Calculated properties

crystal	symmetry	case	theory	remark	isotropic hyperfine parameter a for ²⁷Al [MHz]	axial part b of the aluminum-27 hyperfine interaction (A∥ = A_iso + 2b) [MHz]
AlN	-	pair made of a lithium-on-aluminum substitution and a missing nitrogen atom, charge -2, spin 1/2, about Cs symmetry, nucleus: Al with 3 N at 1.92 to 1.96 Å, 2.99 Å from the atom with the most spin, mean of 2 alike	HSE06	the isotropic part lacks core polarization	85.2	13.7
α-Al2O3	R-3c	pair made of a gallium-on-aluminum substitution and a lanthanum-on-aluminum substitution, charge +1, spin 1/2, about C1 symmetry, nucleus: Al with 6 O at 1.83 to 1.95 Å, 1.92 Å from the atom with the most spin	PBEsol on HSE06 geometries	the isotropic part lacks core polarization	-8.35	1.60